Calculations on TlSe-type TlInS2 in I4/mcm with DFT (r2SCAN) yield an electron DOS mass of 0.43 m0, a m*$_e$ along the lightest axis of 0.26 m0, an electron effective mass in the heaviest direction of 0.58 m0, an interband spacing to the next-higher band at the electron band edge of 2.13 eV, a DOS effective mass m$_d$* for holes of 0.79 m0 and a lowest hole effective mass in any crystal direction of 0.48 m0.
With DFT (r2SCAN), we obtain for SrGa2As2O7 in R32 an electron DOS mass of 5.17 m0, a m*$_e$ along the lightest axis of 1.15 m0, an interband spacing to the next-higher band at the electron band edge of 1.12 eV, a DOS effective mass m$_d$* for holes of 10.81 m0, a lowest hole effective mass in any crystal direction of 2.86 m0 and a m$_h$* along the heaviest direction of 6.43 m0.
With r2SCAN+rVV10, we obtain for Ca$_3$SnS$_4$ in R3m an electron DOS mass of 0.72 m0, a m*$_e$ along the lightest axis of 0.26 m0, an electron effective mass in the heaviest direction of 0.29 m0, an interband spacing to the next-higher band at the electron band edge of 0.00 eV, a DOS effective mass m$_d$* for holes of 0.05 m0 and a lowest hole effective mass in any crystal direction of 0.05 m0.
Calculations on CsSnCl3 in R-3c with r2SCAN+rVV10 yield an electron DOS mass of 0.39 m0, a m*$_e$ along the lightest axis of 0.29 m0, an electron effective mass in the heaviest direction of 0.48 m0, an interband spacing to the next-higher band at the electron band edge of 0.11 eV, a DOS effective mass m$_d$* for holes of 0.12 m0 and a lowest hole effective mass in any crystal direction of 0.12 m0.
Calculations on LiSbS$_2$ in Pna2$_1$ with r2SCAN+rVV10 yield an electron DOS mass of 1.79 m0, a m*$_e$ along the lightest axis of 0.26 m0, an electron effective mass in the heaviest direction of 3.09 m0, an interband spacing to the next-higher band at the electron band edge of 0.02 eV, a DOS effective mass m$_d$* for holes of 0.52 m0 and a lowest hole effective mass in any crystal direction of 0.11 m0.
With r2SCAN+rVV10, we obtain for Cu$_2$ZrBr$_6$ in R$\bar{3}$ an electron DOS mass of 6.45 m0, a m*$_e$ along the lightest axis of 1.34 m0, an electron effective mass in the heaviest direction of 24.62 m0, an interband spacing to the next-higher band at the electron band edge of 0.26 eV, a DOS effective mass m$_d$* for holes of 6.47 m0 and a lowest hole effective mass in any crystal direction of 1.67 m0.
With DFT (r2SCAN), we obtain for TaNbSe$_2$Br$_2$ in Pmn2$_1$ an electron DOS mass of 2.13 m0, a m*$_e$ along the lightest axis of 0.58 m0, an electron effective mass in the heaviest direction of 0.74 m0, an interband spacing to the next-higher band at the electron band edge of 0.05 eV, a DOS effective mass m$_d$* for holes of 0.95 m0 and a lowest hole effective mass in any crystal direction of 0.61 m0.
Calculations on Mg$_5$CdTe$_2$O$_{12}$ in P1 with DFT (r2SCAN) yield an electron DOS mass of 0.39 m0, a m*$_e$ along the lightest axis of 0.38 m0, an electron effective mass in the heaviest direction of 0.42 m0, an interband spacing to the next-higher band at the electron band edge of 1.90 eV, a DOS effective mass m$_d$* for holes of 5.82 m0 and a lowest hole effective mass in any crystal direction of 3.37 m0.